1. Zn atom adsorbed on Ru(0001) at a Zn precoverage of 15.7 nm⁻², supercell area of 1.02 nm²: rev-vdW-DF2 shortest Zn-Zn bond length at the adsorbate/surface interface 2.57 angstrom